{"formula": "CsH4Pd", "sg": "#63", "xc": "r2SCAN+rVV10", "ρ [g/cm^3]": 4.16, "signed distance to the hull of all other phases (positive above) [meV per atom]": 93, "E_coh [eV per atom]": 2.57, "electronic density of states at the Fermi level N(EF) [per eV per atom]": 0.05}
{"formula": "FNO2Th2", "sg": "#160", "xc": "HSE06", "calculated band gap Eg [eV]": 4.54}